Calculations on V2Se5 in Cmmm, orthorhombic with DFT-PBE yield a density of 4.525 g/cm³, a mean distance to the nearest neighbour of 2.405 Å, a lattice constant a of 4.912 Å, a lattice constant b of 15.54 Å, a lattice constant c of 4.777 Å and a mean distance from the Se site to its 2 nearest neighbours of 2.430 Å.